| compound | space group | case | theory | result |
|---|---|---|---|---|
| Al2 Co1 Rh1 | P4/mmm | -1.5% [100] uniaxial strain | MACE-MPA-0 (machine-learned potential) | strain energy per atom 2.577 meV atom⁻¹; stress along the uniaxial loading direction (positive for tension) -4.328 GPa |
| Co3 Fe4 Ni1 | Cmmm | (001) in-plane biaxial strain of -1% | MEAM (force field) | strain energy per atom 3.103 meV atom⁻¹; mean biaxial stress (tension positive) -4.374 GPa |
| InAl2GaO6 | R3 | +3% biaxial strain in the (0001) plane | BLYP+D3(BJ) | orientationally averaged electronic relative permittivity εr,∞ 4.150; orientationally averaged refractive index in the long-wavelength limit 2.037; birefringence (ne − no) -0.074 |
| Co3 Fe5 | Im-3m | biaxially strained by +1.6% in the (001) plane, cell otherwise fixed | EAM (force field) | strain energy per atom 6.924 meV atom⁻¹; mean biaxial stress (tension positive) 5.887 GPa |